Q: What does DFT-r2SCAN give for a neutral Mg interstitial in SrMgZn (P31m) (27-atom cell)?
A: The density of states within about 0.4 eV of the Fermi level is 0.671 states/eV per atom.

Q: What does MN15-L give for B2 YAl?
A: The density of states within about 0.4 eV of the Fermi level is 0.339 states/eV per atom.

Q: What does DFT-r2SCAN give for Cr1 Mn1 Ta2 V2 (P4mm)?
A: The density of states within about 0.4 eV of the Fermi level is 0.786 states/eV per atom and the energy of mixing from V4CrMn and Ta4CrMn in the P4/mmm structure is 32.39 meV/atom.

Q: What does DFT-HSE06 give for a neutral vacancy on the Si sublattice (site 2 of 7) in ordered IrPt3Ge0.5Si3.5 (Pm) (32-site supercell)?
A: The density of states within about 0.4 eV of the Fermi level is 0.179 states/eV per atom.

Q: What does SCAN give for Mo substituting for vanadium in AlB2-type VB2 (1 of 8 replaced)?
A: The density of states within about 0.4 eV of the Fermi level is 0.363 states/eV per atom.

Q: What does DFT-HSE06 give for As substituting for Co in L12 VCo3 (1 of 24 replaced)?
A: The density of states within about 0.4 eV of the Fermi level is 0.393 states/eV per atom.

Task: estimate the DFT-r2SCAN result for S substituting for B (next to 2 B) in W3RhB3 (Cmcm) (1 in 18).
Answer: density of states within about 0.4 eV of the Fermi level 0.372 states/eV per atom

Task: estimate the r2SCAN+rVV10 result for a neutral Ta-on-Ti antisite in Ta2TiO6 (P42/mnm) (36-atom cell).
Answer: density of states within about 0.4 eV of the Fermi level 0.226 states/eV per atom, spin polarisation near the Fermi level 21.65 %, net spin moment of the cell 0.856 μB and largest spin moment on one atom 0.569 μB